DFT results

Calculations on I substituting for Te (site 2 of 2) in In4Te2SeS (R3m) (1 in 8) with PBEsol+D3 (remark: doubtful: it includes the strain energy of another functional's geometry) yield a substitution energy E_sub of 0.0 eV. With DFT (r2SCAN), we obtain for a lead-on-indium substitution (Pb_In) (next to 1 As and 3 P) in GaIn2P2As (Cm, #8) (1 of 12 replaced) a substitution energy E_sub of 1.7 eV. Calculations on a rhodium-on-arsenic substitution (Rh_As) (6-fold site) in arsenic selenide (C2/m, #12) (1 of 12 replaced) with rVV10 yield a substitution energy E_sub of -0.8 eV. Calculations on a gallium-on-zinc substitution (Ga_Zn) in ordered Mg0.5Hg0.25Zn0.25Te (P-4m2, #115) (1 of 4 replaced) with DFT (LDA) (remark: doubtful: it includes the strain energy of another functional's geometry) yield a substitution energy E_sub of 0.7 eV. Calculations on a tungsten-on-titanium substitution (W_Ti) in Al6CuTi (P4/mmm, #123) (1 of 4 replaced) with SG4 yield a substitution energy E_sub of 1.4 eV. With rev-vdW-DF2, we obtain for N substituting for Se (site 1 of 2) in Pt3S2Se2Te2 (P3m1) (1 in 8) a substitution energy E_sub of 3.3 eV. With hybrid DFT (HSE06), we obtain for La substituting for Sr (site 2 of 2) in BaSr2Cu (R3m) (1 in 14) a substitution energy E_sub of 0.2 eV. Calculations on a nickel-on-gold substitution (Ni_Au) in Zn2Cu5Au (Pbam, #55) (1 of 4 replaced) with hybrid DFT (HSE06) yield a substitution energy E_sub of 0.3 eV. Calculations on P substituting for S (site 4 of 7) in SnGa4S7 (Pc) (1 in 14) with BEEF-vdW yield a substitution energy E_sub of 2.0 eV. With hybrid DFT (HSE06), we obtain for Mo substituting for Al in rhombohedral LaAlO3 (R-3c) (1 in 8) (remark: doubtful: it includes the strain energy of another functional's geometry) a substitution energy E_sub of 4.6 eV. Calculations on a gallium-on-zinc substitution (Ga_Zn) in ZnCa5O6 (C2/m, #12) (1 of 4 replaced) with SOGGA (remark: doubtful: it includes the strain energy of another functional's geometry) yield a substitution energy E_sub of 0.8 eV. With hybrid DFT (HSE06), we obtain for a gold-on-germanium substitution (Au_Ge) (site 4 of 5) in SnGe5SeTe5 (P1, #1) (1 of 10 replaced) (remark: doubtful: this method may have relaxed the cell to another structure than the given one) a substitution energy E_sub of 0.4 eV. With DFT (r2SCAN), we obtain for a niobium-on-vanadium substitution (Nb_V) in wakefieldite (yttrium orthovanadate) (1 of 6 replaced) a substitution energy E_sub of -0.3 eV. With hybrid DFT (HSE06), we obtain for a silicon-on-gallium substitution (Si_Ga) in GaRu2B (P2_1/m, #11) (1 of 8 replaced) a substitution energy E_sub of -0.4 eV. Calculations on a vanadium-on-tantalum substitution in tantalum(IV) sulfide (R-3m, #166) (1 of 8 replaced) with r2SCAN-L (remark: doubtful: it includes the strain energy of another functional's geometry) yield a substitution energy E_sub of 0.1 eV. With rev-vdW-DF2, we obtain for a silicon-on-boron substitution (Si_B) in NaBC (P6_3/mmc, #194) (1 of 18 replaced) (remark: doubtful: it includes the strain energy of another functional's geometry) a substitution energy E_sub of 1.8 eV.